DFT results

## ZrS$_{2}$ (space group R$\bar{3}$m, No. 166), (0001) in-plane biaxial strain of -1%
rVV10 results
calculated VBM–CBM gap: 0.85 eV
lab value: unstrained ZrS2 (P-3m1): band gap 1.82 eV

## ordered In$_{0.5}$Al$_{0.25}$Ga$_{0.25}$S$_{0.5}$Te$_{0.25}$Se$_{0.25}$ (space group Pm, No. 6)
DD-RSH-CAM results
calculated VBM–CBM gap: 1.80 eV

## Ta$_{4}$NbCN$_{4}$ (space group P3m1, No. 156)
HSE06 hybrid DFT results
calculated VBM–CBM gap: 0.00 eV

## ordered In$_{0.6}$Al$_{0.4}$P$_{0.2}$Sb$_{0.8}$ (space group R3m, No. 160)
sX-LDA results
calculated VBM–CBM gap: 0.00 eV

## Ta$_{4}$Mo$_{5}$ (space group P$\bar{3}$m1, No. 164)
TM results
calculated VBM–CBM gap: 0.00 eV

## CdSnPSb (space group I2$_{1}$2$_{1}$2$_{1}$, No. 24)
DFT-LDA results
calculated VBM–CBM gap: 0.00 eV

## ZnSc4Zr (space group P4/mmm)
PBEsol+SOC results
calculated VBM–CBM gap: 0.00 eV

## SbP (space group P$\bar{3}$m1, No. 164)
DFT-LDA results
remark: doubtful: it relaxed to a cell whose proportions differ from the given one's by over 8%
calculated VBM–CBM gap: 0.00 eV

## CdMgS2 (space group Pmn21), +1.2% uniaxial strain along [001]
GGA-PBEsol results
calculated VBM–CBM gap: 1.87 eV

## Ca$_{3}$PbS$_{4}$ (space group P4/mmm, No. 123), at a pressure of 8 GPa
mBJ results
calculated VBM–CBM gap: 1.39 eV

## SrFe$_{2}$Sb$_{2}$ (space group P$\bar{3}$m1, No. 164)
HSE12s results
remark: doubtful: it relaxed to a cell whose proportions differ from the given one's by over 8%
calculated VBM–CBM gap: 0.00 eV

## Pb$_{3}$Sn$_{2}$SeTe$_{4}$ (space group R$\bar{3}$m, No. 166), (11$\bar{2}$0) in-plane biaxial strain of +1.6%, no out-of-plane cell relaxation
r2SCAN meta-GGA results
calculated VBM–CBM gap: 0.55 eV